Relaxed structures from a DFT study of CH3CO adsorbed on Al/Ru-terminated RuAl(110)

They can include metastable forms and reference structures, such as a clean host or a free molecule. Learned potentials proposed many of the starting structures, and made any amorphous part.

A slab (Al32C2H3ORu32), relaxed in rev-vdW-DF2 with the first 32 atoms held:
70
Lattice="10.3674 0 0 -3.4558 9.7744 0 0 0 22.5" pbc="T T F"
Ru 0.864 1.222 6
Al 3.456 1.222 6
Ru 6.048 1.222 6
Al 8.639 1.222 6
Al 0 3.665 6
Ru 2.592 3.665 6
Al 5.184 3.665 6
Ru 7.776 3.665 6
Ru -0.864 6.109 6
Al 1.728 6.109 6
Ru 4.32 6.109 6
Al 6.912 6.109 6
Al -1.728 8.553 6
Ru 0.864 8.553 6
Al 3.456 8.553 6
Ru 6.048 8.553 6
Al 0 0 8.116
Ru 2.592 0 8.116
Al 5.184 0 8.116
Ru 7.776 0 8.116
Ru -0.864 2.444 8.116
Al 1.728 2.444 8.116
Ru 4.32 2.444 8.116
Al 6.912 2.444 8.116
Al -1.728 4.887 8.116
Ru 0.864 4.887 8.116
Al 3.456 4.887 8.116
Ru 6.048 4.887 8.116
Ru -2.592 7.331 8.116
Al 0 7.331 8.116
Ru 2.592 7.331 8.116
Al 5.184 7.331 8.116
Al 3.463 1.229 10.208
Ru 6.051 1.215 10.203
Al 8.635 1.226 10.214
Al -0.009 3.663 10.249
Ru 2.573 3.668 10.243
Al 5.183 3.664 10.203
Ru 7.776 3.662 10.21
Ru -0.857 6.106 10.208
Al 1.749 6.136 10.164
Ru 4.325 6.098 10.213
Al 6.905 6.11 10.213
Al -1.743 8.547 10.197
Al 3.449 8.543 10.224
Ru 6.037 8.548 10.198
Ru 0.855 8.56 10.203
Ru 0.868 1.237 10.254
Al 10.358 0.004 12.303
Ru 4.397 2.424 12.297
Al 6.964 2.431 12.327
Ru 6.023 4.872 12.311
Al 8.561 4.946 12.274
Al -0.014 7.309 12.332
Ru 2.559 7.262 12.31
Al 5.162 7.322 12.35
Ru 7.757 7.36 12.303
Ru -0.815 9.706 12.274
Al 1.771 9.735 12.342
Ru 4.342 9.763 12.302
Al 1.874 2.363 12.389
Ru -0.874 2.56 12.409
Ru 0.844 4.915 12.382
Al 3.456 4.854 12.351
C 0.199 3.676 13.844
O 0.787 2.433 13.924
H -0.927 5.062 15.092
C -0.327 4.149 15.179
H -0.938 3.353 15.639
H 0.526 4.351 15.848

A slab (Al32C2H3ORu32), relaxed in rev-vdW-DF2 with the first 32 atoms held:
70
Lattice="10.3674 0 0 -3.4558 9.7744 0 0 0 22.5" pbc="T T F"
Ru 0.864 1.222 6
Al 3.456 1.222 6
Ru 6.048 1.222 6
Al 8.639 1.222 6
Al 0 3.665 6
Ru 2.592 3.665 6
Al 5.184 3.665 6
Ru 7.776 3.665 6
Ru -0.864 6.109 6
Al 1.728 6.109 6
Ru 4.32 6.109 6
Al 6.912 6.109 6
Al -1.728 8.553 6
Ru 0.864 8.553 6
Al 3.456 8.553 6
Ru 6.048 8.553 6
Al 0 0 8.116
Ru 2.592 0 8.116
Al 5.184 0 8.116
Ru 7.776 0 8.116
Ru -0.864 2.444 8.116
Al 1.728 2.444 8.116
Ru 4.32 2.444 8.116
Al 6.912 2.444 8.116
Al -1.728 4.887 8.116
Ru 0.864 4.887 8.116
Al 3.456 4.887 8.116
Ru 6.048 4.887 8.116
Ru -2.592 7.331 8.116
Al 0 7.331 8.116
Ru 2.592 7.331 8.116
Al 5.184 7.331 8.116
Ru 0.857 1.226 10.208
Al 3.462 1.22 10.213
Ru 6.042 1.233 10.213
Al 8.618 1.195 10.164
Al 0.01 3.669 10.249
Ru 2.592 3.669 10.21
Al 5.185 3.667 10.203
Ru 7.794 3.663 10.243
Al 1.732 6.105 10.214
Ru 4.316 6.116 10.203
Al 6.903 6.101 10.208
Ru 6.057 8.545 10.204
Al -1.712 8.558 10.197
Ru 0.875 8.557 10.198
Al 3.462 8.563 10.225
Ru -0.868 6.094 10.254
Al 0.014 0.023 12.332
Al 5.205 0.009 12.349
Ru 7.808 0.069 12.31
Al 1.805 2.386 12.274
Ru 4.344 2.459 12.311
Al 3.403 4.9 12.327
Ru 5.97 4.907 12.298
Al 0.008 7.328 12.303
Ru 2.568 7.343 12.301
Al 5.139 7.37 12.342
Ru 7.726 7.4 12.274
Ru -0.846 9.746 12.303
Ru -0.844 2.416 12.382
Al 6.911 2.477 12.351
Ru 0.874 4.771 12.411
Al 8.492 4.968 12.389
C -0.2 3.655 13.844
O -0.788 4.899 13.922
H 0.932 2.277 15.094
C 0.319 3.181 15.181
H 0.911 3.983 15.654
H -0.539 2.96 15.838

A slab (Al32C2H3ORu32), relaxed in rev-vdW-DF2 with the first 32 atoms held:
70
Lattice="10.3674 0 0 -3.4558 9.7744 0 0 0 22.5" pbc="T T F"
Ru 0.864 1.222 6
Al 3.456 1.222 6
Ru 6.048 1.222 6
Al 8.639 1.222 6
Al 0 3.665 6
Ru 2.592 3.665 6
Al 5.184 3.665 6
Ru 7.776 3.665 6
Ru -0.864 6.109 6
Al 1.728 6.109 6
Ru 4.32 6.109 6
Al 6.912 6.109 6
Al -1.728 8.553 6
Ru 0.864 8.553 6
Al 3.456 8.553 6
Ru 6.048 8.553 6
Al 0 0 8.116
Ru 2.592 0 8.116
Al 5.184 0 8.116
Ru 7.776 0 8.116
Ru -0.864 2.444 8.116
Al 1.728 2.444 8.116
Ru 4.32 2.444 8.116
Al 6.912 2.444 8.116
Al -1.728 4.887 8.116
Ru 0.864 4.887 8.116
Al 3.456 4.887 8.116
Ru 6.048 4.887 8.116
Ru -2.592 7.331 8.116
Al 0 7.331 8.116
Ru 2.592 7.331 8.116
Al 5.184 7.331 8.116
Ru 0.884 1.212 10.214
Ru 6.052 1.222 10.219
Al 8.652 1.226 10.216
Al -0.009 3.659 10.204
Ru 2.591 3.669 10.219
Al 5.187 3.67 10.169
Ru 7.773 3.665 10.205
Ru -0.864 6.106 10.213
Al 1.727 6.122 10.216
Ru 4.32 6.106 10.206
Al 6.91 6.106 10.216
Al -1.733 8.546 10.2
Al 3.453 8.542 10.204
Ru 0.848 8.569 10.214
Ru 6.045 8.552 10.213
Al 3.461 1.228 10.284
Al -0.002 0.016 12.345
Al 5.214 0.002 12.297
Al 6.953 2.409 12.336
Ru -0.848 2.459 12.305
Al 1.72 2.473 12.297
Ru 5.996 4.815 12.289
Ru 0.827 4.891 12.292
Al 3.41 4.914 12.336
Al 8.589 4.897 12.338
Ru -2.581 7.346 12.293
Al 0.016 7.335 12.344
Al 5.21 7.286 12.338
Ru 2.601 7.351 12.305
Ru 4.335 9.74 12.292
Ru -0.873 9.761 12.42
Ru 4.316 2.438 12.491
C 3.767 1.663 14.217
O 3.038 0.633 14.373
H 4.877 3.217 15.268
C 4.248 2.345 15.482
H 4.819 1.615 16.078
H 3.369 2.658 16.069
